DFT results

1. zinc-blende GaAs [F-43m], As on Ga's site next to Te on As's site, charge 0, spin 1/2, about C3v symmetry, nucleus: Te with 3 Ga at 2.63 Å, part of the defect, 3.43 Å from the atom with the most spin: DD-PBE0 on HSE06 geometries (remark: the isotropic part lacks core polarization) isotropic ¹²⁵Te hyperfine coupling a -44.0 MHz, axial ¹²⁵Te hyperfine coupling b (A∥ = a + 2b) -14.5 MHz